DFT results

[r²SCAN ΔSCF on r²SCAN+rVV10 geometries] clean α-Al2O3(0001), C atom (bonded to O and Co, and to O of the surface) of intact adsorbed dicobalt hexacarbonyl tert-butylacetylene, adsorbate coverage of 0.73 per nm² (remark: its lab check passed, but had no case like this; a bond of the surface opens; less sure, as electrons probably drifted into a level that the hole pulls down): C 1s BE (vs. E_vac of the adsorbate-free surface, one-point calibration to experiment) = 293.27 eV